Calculations on a Zn atom (neighbours O at 1.90, 2.04, 2.08, 2.12 and 2.19 Å; nearest metal Ga at 2.73 Å) in amorphous 1:1:2 indium-gallium-zinc oxide (quenched sample no. 4, free of defects) with r²SCAN (remark: not checked against measurements; a learned potential made the glass) yield an initial-state Zn 1s binding-energy shift (relative to its element's mean in the defect-free film) of -0.18 eV.